First-principles data

Task: estimate the HSE06 result for a near-interface interstitial O atom in the Al2O3-on-Al0.25Ga0.75N(0001) stack (3.8 Å deep in amorphous Al2O3, from the Ga-face Al0.25Ga0.75N(0001) interface (no. 1), bonded to 2 Al and 1 O (charge 0) or to 3 Al (charge -2)) (remark: one site in one model; this method missed its lab check).
Answer: isotropic O-17 hyperfine coupling constant of the atom with the largest spin density, charge state -1 -59.6 MHz